Calculated properties

At the HSE06 hybrid DFT level, NaCd2GaSeS3 (space group Cm) (remark: doubtful: it includes the strain energy of another functional's geometry) shows an energy relative to the composition-weighted average of NaCd$_2$GaS$_4$ and NaCd$_2$GaSe$_4$ in their I-42m forms of 2.512 meV per atom.